Computed values

Compound; System; Method; Remark; Result
bare W(110); "dimethylbis(methylcyclopentadienyl)hafnium adsorbed on a full inhibitor layer of bis(dimethylamino)dimethylsilane (bound by SiMe2(NMe2)2 → SiC4H12N* + C2H6N*; 1.3 per nm²), 1.48 nm² cell"; transition-state theory on rev-vdW-DF2//r2SCAN+rVV10; "not checked against measurements; with estimated vibrations"; decadic logarithm of the molecular desorption rate constant in s⁻¹ at 150 °C 12.8
chlorinated monoclinic HfO2(-111) surface with 2.3 terminal and 6.9 bridging Cl atoms per nm²; reaction Ru(tmm)(CO)3 → Ru(tmm)(CO)2* + CO (Ru(tmm)(CO)3 = tricarbonyl(trimethylenemethane)ruthenium), surface cell area 1.31 nm²; optB88-vdW//r2SCAN+rVV10; "r2SCAN+rVV10 missed its lab check on barriers; includes the strain of a crowded layer"; "activation barrier from the adsorbed state 1.78 eV; ΔE‡ relative to the separated reactants 1.15 eV"
amorphous SiO2 surface with an OH density of 4.1 nm⁻² and chemisorbed O-Co(CO)2* formed when CoCp(CO)2 reacts at O-H* and releases CpH; H2 adsorbed, surface cell area 1.45 nm²; ωB97M-V//r2SCAN+rVV10; "not checked against measurements; one patch of a glass that a learned potential made; the precursor's own reaction is doubtful; the slab has a lower form"; ΔE_ads for the molecularly adsorbed state (negative = stable) -0.04 eV
Cu(100) (clean surface); "reaction Ru(tmm)(CO)3 → Ru(tmm)(CO)2* + CO* (Ru(tmm)(CO)3 = tricarbonyl(trimethylenemethane)ruthenium) at a full inhibitor layer of butanethiol (bound by BuSH → C4H9S* + ½ H2; 5.9 per nm²), less one molecule per cell,, 1.01 nm² supercell, gas pressure 10 Pa"; transition-state theory on rev-vdW-DF2//r2SCAN+rVV10; "not checked against measurements; a product has no bond to the surface, and might desorb; the reference layer relaxed to a lower form; with estimated vibrations"; log kb (base 10, backward reaction, s⁻¹) at 250 °C 11.8
amorphous Al2O3 surface with an OH density of 7.2 nm⁻²; reaction O-H* + Ru(acac)2(CO)2 → O-Ru(acac)(CO)2* + Hacac (Ru(acac)2(CO)2 = bis(acetylacetonato)dicarbonylruthenium), 2.22 nm² supercell, gas pressure 10 Pa; transition-state theory on rev-vdW-DF2//r2SCAN+rVV10; "this method missed its lab check on sticking probabilities; one patch of a glass that a learned potential made; the slab has a lower form"; "activation energy of the reaction from the adsorbed state, from the local Arrhenius slope at 250 °C 1.70 eV; log10 of the first-order rate constant for reaction of the adsorbed species, in s⁻¹, at 250 °C -2.3; log kb (base 10, backward reaction, s⁻¹) at 250 °C 6.0; lg of the reactive collision probability at the surface at 250 °C -11.8"
Ru(0001) (clean surface); "reaction Ta(NtBu)(NMe2)3 → Ta(NtBu)(NMe2)2* + NMe2* (Ta(NtBu)(NMe2)3 = (tert-butylimido)tris(dimethylamido)tantalum) at a full inhibitor layer of (dimethylamino)trimethylsilane (bound by SiMe3(NMe2) → SiC5H14N* + ½ H2; 1.9 per nm²), 1.57 nm² supercell, gas pressure 10 Pa"; transition-state theory on rev-vdW-DF2//r2SCAN+rVV10; "not checked against measurements; from a constrained structure, not a true saddle; the inhibitors move aside, over an unknown barrier; with estimated vibrations"; log10 of the first-order rate constant for reaction of the adsorbed species, in s⁻¹, at 250 °C -13.1
bare TiN(100); "reaction Ru(cymene)(chd) → Ru(chd)* + cymene* (Ru(cymene)(chd) = (1,3-cyclohexadiene)(p-cymene)ruthenium) at a full inhibitor layer of butanethiol (bound by BuSH → C4H9S* + ½ H2; 5.6 per nm²), 1.78 nm² cell, gas at 10 Pa"; transition-state theory on optB88-vdW//r2SCAN+rVV10; "not checked against measurements; a structure isn't fully relaxed; a surface atom is drawn up, over an unknown barrier; from a constrained structure, not a true saddle; its electronic state is in doubt; the reference layer relaxed to a lower form; the top may be a constrained point on the way into the layer; with estimated vibrations"; log10 of the first-order rate constant for reaction of the adsorbed species, in s⁻¹, at 250 °C -70.2